First-principles data

According to r2SCAN+rVV10, Sr3InBi3 (space group Pnma) has a total DOS at the Fermi energy calculated with SOC of 0.06 per eV per atom.
According to r²SCAN, Ba4Ir6O19 (space group No. 197) has a Ba 5d contribution to N(EF) in states per eV per Ba atom of 0.032, an Ir 5d contribution to N(EF) in states per eV per Ir atom of 0.69 and an O 2p contribution to N(EF) in states per eV per O atom of 0.19.
According to r²SCAN, Na2ThGeS4 (space group P2/m) has a Ge NQCC (absolute value) of 7.46 MHz and a highest NQR transition frequency for Ge of 1.24 MHz.
At the r2SCAN+rVV10 level, ZrSeS (space group No. 11) shows a K0 of 34 GPa.
According to r²SCAN, Sr2Ni3CuP4 (space group No. 115) has an average volume per atom of 16 Å3/atom.
At the HSE level, O3-NiO2 shows a theoretical band gap of 2.6 eV.
According to r²SCAN, Cs2PdClF3 (space group Amm2) has an average Bader volume of Cs of 35.4 Å³, an average Bader volume of Pd of 20.7 Å³, an average Bader volume of Cl of 32.7 Å³ and an average Bader volume of F of 15.7 Å³.
According to HSE, KDySe2 (space group No. 166) (remark: 4f levels left out) has a theoretical band gap of 2.7 eV.
According to r²SCAN, Cr2AsSe (space group No. 187) has a resistivity–mean free path product along the worst axis of 41.7 ×10⁻¹⁶ Ω m² and a spin polarization of the current of 100 %.
According to r²SCAN, ZrAgIn (space group No. 194) has an occupation n_4d per Zr atom of 3.1, a normalized first moment of the occupied Zr 4d projected density of states about EF of -1.73 eV, an occupation n_4d per Ag atom of 9.7, a normalized first moment of the occupied Ag 4d projected density of states about EF of -5.35 eV, an occupation n_5s per In atom of 1.2 and a normalized first moment of the occupied In 5s projected density of states about EF of -6.15 eV.
According to r²SCAN, Hf6P2N (space group No. 12) has a total DOS at the Fermi energy calculated with SOC of 0.43 per eV per atom and a cohesive energy with SOC of 6.48 eV atom⁻¹.
According to r2SCAN+rVV10, KCr2Te4 (space group No. 10) has an average volume per atom of 31 Å3/atom.
According to r²SCAN, NbNi8 (space group No. 139) has an average Nb Bader charge of 1.30 e and an average Ni Bader charge of -0.16 e.
At the r2SCAN shifted to the HSE06 gap level, Ba3MgPa2O9 (space group P-3m1) shows an optical absorption edge at 1 μm⁻¹ (direct transitions only) of 5.62 eV, a theoretical absorption onset energy minus bandgap of 0.58 eV, an optical absorption edge at 10 μm⁻¹ (direct transitions only) of 5.94 eV, a direct absorption coefficient at 589 nm of 0.00 per μm and a theoretical maximum power conversion efficiency of a 0.5 μm thick solar cell from direct absorption of 0.0 %.
According to r2SCAN+rVV10 shifted to the HSE06 gap, ordered W0.5Mo0.5S2 (space group No. 38) has a refractive index at 589 nm for light polarized along a of 4.51, an index of refraction along b at a wavelength of 589 nm of 3.00 and a refractive index along the c axis at 589 nm of 4.46.
According to r²SCAN, La3Rh2Ge4 (space group No. 12) has a real part ε1 of the complex permittivity for 633 nm light of 0.52 and an imaginary permittivity ε″ at 633 nm of 17.